DFT results

reaction Rh(CH2CHCHCH2)(Cp)* + O* → Rh(CH2CHCHCH2)* + cyclo[CH(O)CHCHCHCH]* on Rh(100)
functional: harmonic transition-state theory on optB88-vdW//rev-vdW-DF2
remark: the same calculation in rev-vdW-DF2 missed its lab check on barriers; an adsorbate's ring lies on the surface, and has nearly left its metal; only an estimate, as no saddle converged
log10 of the forward rate constant in s⁻¹ at 200 °C, per site at unit coverages: -3.3
log10 of the forward rate constant in s⁻¹ at 300 °C, per site at unit coverages: -0.5
log10 of the forward rate constant in s⁻¹ at 400 °C, per site at unit coverages: 1.6